| formula | symmetry | functional | elastic tensor component C44 [GPa] | direction-averaged Drude plasma frequency [eV] | mean ρ0 × λ over crystal directions [10⁻¹⁶ Ω m²] | Voigt-Reuss-Hill Poisson ratio ν_VRH |
|---|---|---|---|---|---|---|
| MgAuPdZn | F-43m | GGA-PBEsol | 68.77 | 8.267 | 8.209 | 0.414 |